First-principles data

Task: estimate the r2SCAN+rVV10 result for the (110) facet of clinopyroxene MgCaSi2O6.
Answer: ionization potential 7.4 eV

Task: estimate the r2SCAN+rVV10 result for the (101) surface of Ba2HfSnS6 (P21/c).
Answer: ionization potential 5.0 eV

Q: What does r2SCAN give for the (0001) facet of trigonal Mn2GeO6 (P-31m, #162)?
A: The ionization potential is 8.2 eV.

Task: estimate the r2SCAN+rVV10 result for the (100) surface of NiPdF8 (C2) (no spin).
Answer: ionization potential 9.7 eV

Task: estimate the r2SCAN result for the (001) facet of monoclinic Al16AsP15 (P2/m, #10).
Answer: ionization potential 5.8 eV

Task: estimate the r2SCAN+rVV10 result for the (101) facet of tetragonal BaO3 (P-421m, #113).
Answer: ionization potential 3.9 eV

Task: estimate the r2SCAN result for the (010) facet of wurtzite-derived MoZn3N4.
Answer: ionization potential 5.5 eV

Task: estimate the r2SCAN+rVV10 result for the (11-4) facet of monoclinic Nb2LiNaTe4 (C2/m, #12).
Answer: ionization potential 4.2 eV

Q: What does r2SCAN give for the (112) facet of monoclinic AlCoAcLaO6 (P21/m, #11) (no spin)?
A: The ionization potential is 5.5 eV.

Q: What does r2SCAN+rVV10 give for the (001) facet of orthorhombic RuGa2CsO6 (Cmcm, #63)?
A: The ionization potential is 3.5 eV.

Task: estimate the r2SCAN+U+rVV10 result for the (001) surface of CuSiO3 (Pmma).
Answer: ionization potential 7.1 eV

Q: What does r2SCAN give for the (0001) facet of trigonal NiAs2O6 (P-31m, #162)?
A: The ionization potential is 6.6 eV.

Q: What does r2SCAN give for the (100) facet of cubic NbLi3O4 (I-43m, #217)?
A: The ionization potential is 6.2 eV.

Q: What does r2SCAN give for the (001) facet of orthorhombic InKH4 (Pnma, #62)?
A: The ionization potential is 6.4 eV.

Q: What does r2SCAN give for the (0001) facet of rhombohedral InTlS2 (R-3m, #166)?
A: The ionization potential is 4.5 eV.

Task: estimate the r2SCAN result for the (10-10) facet of hexagonal TaLa3SeS6 (P63, #173).
Answer: ionization potential 5.7 eV